## low-density amorphous InGaZnO4 (5.24 g/cm³), In atom (neighbours O at 2.07, 2.15, 2.21, 2.22, 2.24 and 2.27 Å; nearest metal Ga at 3.04 Å; 3.03 Å from the defect) at interstitial H (charge 0; as H on metal; nearest metals Zn at 1.7 Å, Zn at 1.8 Å, In at 3.0 Å, Zn at 3.1 Å and Ga at 3.5 Å)
LAK on r2SCAN geometries results
remark: a learned potential made the glass; the structure isn't a minimum in HSE06; this form is never the stable one in HSE06
integrated s spin density within the atom's PAW sphere: -0.001 electrons
p-orbital spin population in the atom's PAW sphere: -0.001 electrons
on-site d spin population (PAW sphere): 0.000 electrons

## amorphous oxide of In and Zn in the atomic ratio 1:2, In atom (neighbours O at 2.04, 2.05, 2.15 and 2.15 Å; nearest metal In at 2.86 Å; 4.06 Å from the defect) at an O vacancy (charge +1; the missing O was bonded to 2 In and 2 Zn; nearest metals Zn at 2.1 Å, Zn at 2.2 Å, In at 2.3 Å, In at 2.6 Å and Zn at 3.3 Å)
r²SCAN results
remark: a learned potential made the glass; it may ionize in a larger cell; this form is never the stable one in HSE06
integrated s spin density within the atom's PAW sphere: 0.039 electrons
p-orbital spin population in the atom's PAW sphere: 0.030 electrons
on-site d spin population (PAW sphere): 0.012 electrons

## amorphous Ga-Zn oxide (Ga:Zn = 5:1), Ga atom (neighbours O at 1.82, 1.83 and 1.89 Å; nearest metal Ga at 2.72 Å; 1.71 Å from the defect) with the most spin in its sphere at an O vacancy (charge +1; the missing O was bonded to 3 Ga; nearest metals Ga at 1.6 Å, Ga at 1.7 Å, Ga at 2.6 Å, Ga at 3.3 Å and Ga at 3.4 Å)
HSE06 on r2SCAN geometries results
remark: a learned potential made the glass; the structure isn't a minimum in HSE06; this form is never the stable one in HSE06
integrated s spin density within the atom's PAW sphere: 0.054 electrons
p-orbital spin population in the atom's PAW sphere: 0.095 electrons
on-site d spin population (PAW sphere): 0.012 electrons

## amorphous oxide with a metal composition of In:Ga:Zn = 1:3:6, O atom (neighbours Zn at 1.88 Å (which has 3 O), Zn at 1.89 Å (4 O), In at 2.04 Å (5 O); 2.84 Å from the defect) at an O vacancy (charge +1; the missing O was bonded to 4 Zn; nearest metals Zn at 1.8 Å, Zn at 2.1 Å, Zn at 2.7 Å, Zn at 2.8 Å and Ga at 3.5 Å)
LAK on r2SCAN geometries results
remark: a learned potential made the glass; this form is never the stable one in HSE06
integrated s spin density within the atom's PAW sphere: 0.005 electrons
p-orbital spin population in the atom's PAW sphere: 0.039 electrons

## amorphous Ga-Zn oxide (Ga:Zn = 1:1), Ga atom (neighbours O at 1.83, 1.88 and 1.90 Å; H at 1.61 Å; nearest metal Zn at 2.86 Å; 1.61 Å from the defect) at an O vacancy holding one H (charge 0; as H on metal; the missing O was bonded to 2 Ga and 2 Zn; nearest metals Ga at 1.8 Å, Ga at 1.8 Å, Zn at 2.3 Å, Zn at 2.3 Å and Zn at 3.5 Å)
HSE06 on r2SCAN geometries results
remark: a learned potential made the glass; this form is never the stable one in HSE06
integrated s spin density within the atom's PAW sphere: -0.001 electrons
p-orbital spin population in the atom's PAW sphere: 0.008 electrons
on-site d spin population (PAW sphere): 0.005 electrons

## amorphous oxide of Ga and Zn in the atomic ratio 1:5, O atom (neighbours Ga at 1.85 Å (which has 4 O), Ga at 1.89 Å (4 O), Ga at 1.97 Å (3 O); 3.5 Å from the defect) at an O vacancy holding one H (charge 0; as H on metal; the missing O was bonded to 1 Ga and 3 Zn; nearest metals Ga at 1.6 Å, Zn at 2.0 Å, Zn at 2.1 Å, Zn at 2.8 Å and Ga at 3.2 Å)
LAK on r2SCAN geometries results
remark: a learned potential made the glass; this form is never the stable one in HSE06
integrated s spin density within the atom's PAW sphere: 0.006 electrons
p-orbital spin population in the atom's PAW sphere: 0.038 electrons

## amorphous oxide with a metal composition of In:Ga:Zn = 1:2:1, O atom (neighbours Ga at 1.83 Å (which has 4 O), Ga at 1.87 Å (4 O), Zn at 1.97 Å (4 O); 2.59 Å from the defect) at interstitial H (charge 0; as H on metal; nearest metals Zn at 1.9 Å, Ga at 2.7 Å, Ga at 3.0 Å, Ga at 3.2 Å and Zn at 3.4 Å)
HSE06 on r2SCAN geometries results
remark: a learned potential made the glass; the structure isn't a minimum in HSE06; this form is never the stable one in HSE06
integrated s spin density within the atom's PAW sphere: 0.004 electrons
p-orbital spin population in the atom's PAW sphere: 0.029 electrons

## amorphous oxide of Ga and Zn in the atomic ratio 2:1, H atom (neighbours Ga at 1.66 Å (which has 3 O), Zn at 1.80 Å (3 O); nearest O at 2.51 and 2.71 Å) at an O vacancy holding one H (charge 0; as H on metal; the missing O was bonded to 2 Ga and 1 Zn; nearest metals Ga at 1.7 Å, Ga at 2.1 Å, Zn at 2.2 Å, Ga at 3.1 Å and Ga at 3.3 Å)
HSE06 on r2SCAN geometries results
remark: a learned potential made the glass; it may ionize in a larger cell; this form is never the stable one in HSE06
integrated s spin density within the atom's PAW sphere: 0.011 electrons

## amorphous oxide with a metal composition of In:Ga:Zn = 2:1:2, In atom (neighbours O at 2.04, 2.04, 2.13, 2.15 and 2.59 Å; nearest metal In at 3.12 Å; 3.61 Å from the defect) at an O vacancy holding one H (charge 0; as H on metal; the missing O was bonded to 2 In and 1 Zn; nearest metals Zn at 1.8 Å, In at 2.1 Å, In at 2.4 Å, Zn at 2.9 Å and Ga at 3.6 Å)
HSE06 on r2SCAN geometries results
remark: a learned potential made the glass; this form is never the stable one in HSE06
integrated s spin density within the atom's PAW sphere: -0.001 electrons
p-orbital spin population in the atom's PAW sphere: 0.000 electrons
on-site d spin population (PAW sphere): 0.000 electrons

## amorphous In-Ga-Zn oxide (In:Ga:Zn = 1:3:2), O atom (neighbours Ga at 1.87 Å (which has 3 O), Ga at 1.88 Å (5 O), Zn at 2.26 Å (5 O), Zn at 2.37 Å (5 O); 2.94 Å from the defect) at an O vacancy holding one H (charge 0; as H on metal; the missing O was bonded to 1 In and 2 Ga; nearest metals Ga at 1.6 Å, Ga at 1.9 Å, In at 2.5 Å, Zn at 3.3 Å and In at 3.5 Å)
HSE06 on r2SCAN geometries results
remark: a learned potential made the glass; it may ionize in a larger cell; this form is never the stable one in HSE06
integrated s spin density within the atom's PAW sphere: 0.008 electrons
p-orbital spin population in the atom's PAW sphere: 0.034 electrons

## amorphous oxide of Ga and Zn in the atomic ratio 1:2, Ga atom (neighbours O at 1.81, 1.84, 1.90 and 1.95 Å; nearest metal Zn at 2.79 Å; 4.5 Å from the defect) at an O vacancy holding one H (charge 0; as H on metal; the missing O was bonded to 1 Ga and 3 Zn; nearest metals Ga at 1.8 Å, Zn at 2.1 Å, Zn at 2.2 Å, Zn at 3.0 Å and Ga at 3.3 Å)
r²SCAN results
remark: a learned potential made the glass; this form is never the stable one in HSE06
integrated s spin density within the atom's PAW sphere: 0.002 electrons
p-orbital spin population in the atom's PAW sphere: 0.002 electrons
on-site d spin population (PAW sphere): 0.001 electrons

## amorphous oxide with a metal composition of In:Ga:Zn = 4:1:1, In atom (neighbours O at 2.04, 2.07, 2.10, 2.23 and 2.30 Å; nearest metal Ga at 3.26 Å; 2.69 Å from the defect) at interstitial H (charge 0; as H on metal; nearest metals In at 2.2 Å, In at 2.6 Å, Ga at 2.6 Å, In at 2.7 Å and In at 3.0 Å)
LAK on r2SCAN geometries results
remark: a learned potential made the glass; the structure isn't a minimum in HSE06; this form is never the stable one in HSE06
integrated s spin density within the atom's PAW sphere: -0.002 electrons
p-orbital spin population in the atom's PAW sphere: -0.004 electrons
on-site d spin population (PAW sphere): -0.001 electrons